First-principles data

Within TM, TiSc₂O₅ (Cmc2₁, No. 36) (remark: doubtful: it includes the strain energy of another functional's geometry) is found to have a ΔHf of -3.3 eV/atom.
Nb₂CSb MAX phase was studied in WC (remark: doubtful: it includes the strain energy of another functional's geometry), where its ΔHf equals -0.5 eV/atom.
Within vdW-DF-C09, Tl₂OsTi (F-43m, No. 216) (remark: doubtful: it includes the strain energy of another functional's geometry) is found to have a ΔHf of 0.7 eV/atom.
KFeO6Cl (P312) was studied in r2SCAN+rVV10, where its ΔHf equals -0.6 eV/atom.